amorphous InGaZnO_x (In/Ga/Zn molar ratio 2/3/1), O atom (bonded to 2 Ga and 1 Zn; 3.61 Å from the defect) at an O vacancy holding two H (charge +2; as one H on metal and a hydroxyl; the missing O was bonded to 2 In and 2 Ga; nearest metals Ga at 1.9 Å, Ga at 2.4 Å, In at 2.5 Å, In at 3.0 Å and In at 3.4 Å) by r²SCAN (remark: such values missed their lab check; a learned potential made the glass) → C_Q(¹⁷O) 4.45 MHz, asymmetry parameter η of the electric field gradient tensor 0.38
In-Ga-O in the amorphous phase (In:Ga at. ratio 1:5), O atom (bonded to 2 In and 1 Ga; 2.54 Å from the defect) at an O vacancy (charge +2; the missing O was bonded to 1 In and 2 Ga; nearest metals Ga at 1.7 Å, Ga at 2.3 Å, In at 2.5 Å, Ga at 3.0 Å and Ga at 3.2 Å) by HSE06 on r²SCAN geometries (remark: such values missed their lab check; a learned potential made the glass) → C_Q(¹⁷O) 4.74 MHz
In-Zn-O in the amorphous phase (In:Zn at. ratio 1:2), O atom (neighbours Zn at 1.93 Å (which has 4 O), Zn at 1.97 Å (4 O), Zn at 1.97 Å (4 O), In at 2.20 Å (5 O); 2.74 Å from the defect) at an O vacancy (charge 0; the missing O was bonded to 2 In and 2 Zn; nearest metals Zn at 1.7 Å, In at 2.1 Å, In at 2.1 Å, Zn at 2.7 Å and Zn at 3.3 Å) by r²SCAN (remark: such values missed their lab check; a learned potential made the glass; it may ionize in a larger cell; the sign means little, as η is near 1) → C_Q(¹⁷O) -2.11 MHz, asymmetry parameter η of the electric field gradient tensor 0.91
amorphous-phase In₂O₃, O atom (bonded to 4 In; 3.88 Å from the defect) at interstitial H (charge -1; as a hydroxyl; nearest metals In at 2.4 Å, In at 2.5 Å, In at 2.7 Å, In at 2.9 Å and In at 2.9 Å) by LAK on r²SCAN geometries (remark: such values missed their lab check; a learned potential made the glass; it may ionize in a larger cell; metals trap two of the electrons, and in HSE06 such forms are almost never as stable as charge +1; includes a lasting rearrangement of the glass) → C_Q(¹⁷O) 2.88 MHz
In-Ga-O in the amorphous phase (In:Ga at. ratio 1:2), O atom (bonded to 1 In and 2 Ga; 3.12 Å from the defect) at an O vacancy (charge +2; the missing O was bonded to 3 In and 1 Ga; nearest metals In at 2.3 Å, In at 2.3 Å, Ga at 2.5 Å, In at 2.9 Å and Ga at 3.6 Å) by LAK on r²SCAN geometries (remark: such values missed their lab check; a learned potential made the glass; includes a lasting rearrangement of the glass) → C_Q(¹⁷O) 3.98 MHz
In-Zn-O in the amorphous phase (In:Zn at. ratio 1:1), O atom (bonded to 1 In and 3 Zn; 3.82 Å from the defect) at an O vacancy holding one H (charge -1; as H on metal; the missing O was bonded to 1 In and 3 Zn; nearest metals Zn at 2.2 Å, Zn at 2.2 Å, Zn at 2.2 Å, In at 2.3 Å and Zn at 2.7 Å) by HSE06 on r²SCAN geometries (remark: such values missed their lab check; a learned potential made the glass; it may ionize in a larger cell; metals trap two of the electrons, and in HSE06 such forms are almost never as stable as charge +1) → C_Q(¹⁷O) -0.67 MHz
amorphous InGaZnO_x (In/Ga/Zn molar ratio 1/4/1), O atom (bonded to 1 In and 2 Ga at 1.86 to 2.18 Å), quenched structure 3, no defects by LAK on r²SCAN geometries (remark: such values missed their lab check; a learned potential made the glass) → C_Q(¹⁷O) 4.20 MHz
In-Zn-O in the amorphous phase (In:Zn at. ratio 2:1), O atom (neighbours In at 2.09 Å (which has 5 O), In at 2.15 Å (6 O), In at 2.18 Å (5 O), In at 2.31 Å (6 O); 2.48 Å from the defect) at an O vacancy (charge +2; the missing O was bonded to 4 In; nearest metals In at 2.1 Å, In at 2.3 Å, In at 2.5 Å, In at 2.6 Å and In at 3.3 Å) by LAK on r²SCAN geometries (remark: such values missed their lab check; a learned potential made the glass) → C_Q(¹⁷O) 2.55 MHz, asymmetry parameter η of the electric field gradient tensor 0.82
amorphous In-Ga oxide (In:Ga = 3:1), O atom (bonded to 2 In and 1 Ga; 2.99 Å from the defect) at an O vacancy holding one H (charge -1; as H on metal; the missing O was bonded to 3 In and 1 Ga; nearest metals In at 2.1 Å, In at 2.2 Å, Ga at 2.5 Å, In at 2.7 Å and In at 3.6 Å) by HSE06 on r²SCAN geometries (remark: such values missed their lab check; a learned potential made the glass; it may ionize in a larger cell; metals trap two of the electrons, and in HSE06 such forms are almost never as stable as charge +1) → C_Q(¹⁷O) 5.93 MHz
amorphous InGaZnO4 (cooled at 3 K/ps), O atom (bonded to 2 In, 1 Ga and 1 Zn; 3.98 Å from the defect) at interstitial H (charge +1; as a hydroxyl; nearest metals Ga at 2.3 Å, Ga at 2.6 Å, In at 2.8 Å, Zn at 2.9 Å and In at 3.0 Å) by r²SCAN (remark: such values missed their lab check; a learned potential made the glass; includes a lasting rearrangement of the glass) → C_Q(¹⁷O) 3.58 MHz, asymmetry parameter η of the electric field gradient tensor 0.37
Ga-Zn-O in the amorphous phase (Ga:Zn at. ratio 1:5), O atom (bonded to 1 Ga and 3 Zn at 1.82 to 2.38 Å), quenched structure 7, no defects by LAK on r²SCAN geometries (remark: such values missed their lab check; a learned potential made the glass) → C_Q(¹⁷O) 3.60 MHz
amorphous In-Zn oxide (In:Zn = 1:3), O atom (bonded to 3 In and 1 Zn; 3.72 Å from the defect) at an O vacancy (charge 0; the missing O was bonded to 1 In and 3 Zn; nearest metals In at 1.7 Å, Zn at 1.8 Å, Zn at 2.1 Å, Zn at 2.5 Å and In at 3.3 Å) by HSE06 on r²SCAN geometries (remark: such values missed their lab check; a learned potential made the glass; it may ionize in a larger cell) → C_Q(¹⁷O) -2.54 MHz